First-principles data

With PET-OMAD-S (machine-learned potential), we obtain for CaZn2Sn2 [I4/mmm] an elastic constant C11 of 62.24 GPa, an elastic constant C12 of 61.98 GPa, an elastic constant C13 of 37.66 GPa, an elastic constant C33 of 95.51 GPa and an elastic constant C44 of 17.41 GPa.

Calculations on CaGe2P2 [R-3m] with DFT-r2SCAN (remark: doubtful: it includes the strain energy of another functional's geometry) yield an energy of formation of -0.48 eV/atom.

Calculations on a (11-20) slab of Ta2V2CN3 [P3m1] (film thickness 4.7 Å) with DFT-PBEsol yield a density of states within about 0.2 eV of the Fermi level of 0.510 states/eV per atom.

With DFT-HSE06, we obtain for a (110) slab of AgSnSb [F-43m] (film thickness 4.8 Å) (remark: doubtful: it includes the strain energy of another functional's geometry) a surface energy of 0.42 J/m2.

Calculations on H2MnOCl2 [Pnma] with r2SCAN+rVV10 yield a computed widest gap near the Fermi level of 2.943 eV and a computed gap between filled and empty levels of 2.943 eV.

With DFT-r2SCAN, we obtain for the Fe_Ni defect in MgNiSn2 [Cmmm] (1 out of 9) a density of states within about 0.4 eV of the Fermi level of 0.354 states/eV per atom, a spin polarisation near the Fermi level of -3.88 %, a net spin moment of the cell of 2.281 μB and a largest spin moment on one atom of 2.365 μB.

With DFT-PBEsol, we obtain for the Al_Sb× defect in Fr2AlSb2 [C2/c] (30-atom cell, μi = μi(pure element)) (remark: doubtful: it relaxed to a cell whose proportions differ from the given one's by over 8%) a defect formation energy of 0.82 eV.

With MACE-MPA-0 (machine-learned potential), we obtain for a (10-10) slab of Nb2PdAl3 [P63/mmc] (film thickness 4.5 Å) a surface energy of 1.80 J/m2.

Calculations on Sc3As2 [Pnma] with DFT (LDA) yield a density of states within about 0.4 eV of the Fermi level of 0.855 states/eV per atom.

Calculations on a (110) slab of Heusler ZrNi2Ga (film thickness 4.3 Å) with r2SCAN+SOC yield a surface energy of 1.66 J/m2.

With r2SCAN+rVV10, we obtain for a (10-10) slab of Pd3Ni3Ge2Si [P-62m] (film thickness 21.5 Å) a density of states within about 0.2 eV of the Fermi level of 0.304 states/eV per atom.

With HISS, we obtain for a (100) slab of BaMgBiH [P4/nmm] (film thickness 7.1 Å) a computed smallest direct gap of 1.428 eV.

Calculations on the (11-20) surface of Cd2Zn3S2Te3 [R3m] (8.4 Å film) with DFT-HSE06 yield an electron affinity of 3.54 eV.

With DFT-PBEsol, we obtain for the (010) surface of Au4AgSn [C2/m] (13.2 Å film) a surface energy of 1.11 J/m2.

With DFT-r2SCAN, we obtain for the Zr_Ir defect in IrO2 [P42/mnm] (1 out of 8) (remark: doubtful) a substitution energy of -7.06 eV.

Calculations on TaMoN [P4/nmm] with WC yield a density of states within about 0.4 eV of the Fermi level of 0.284 states/eV per atom.